Calculated properties

## α-cristobalite SiO2(101) surface with 4.9 NH2/nm², band of the rock of CH3 bonded to Si (mixed with the antisymmetric Si-C stretch of CH3 bonded to Si; the 3rd highest in wavenumber of 3 such; 2 modes per cell) at the reacting site after the step N-H* + SiMe3(NMe2) → N-SiMe3* + HNMe2, cell area 1.6 nm²
rev-vdW-DF2 results
remark: such values missed their lab check in r2SCAN+rVV10; one of several forms of this termination; the product may have lower forms
harmonic wavenumber (intensity-weighted mean): 673 cm-1

## diamond cubic Si [Fd-3m], Se on Si's site next to interstitial O, charge 0, Cs symmetry, local vibrational mode: the 2nd highest of 2, mostly of atoms other than the defect's O
RPBE at r2SCAN's lattice results
harmonic wavenumber (64-site cell, one k-point): 619 cm-1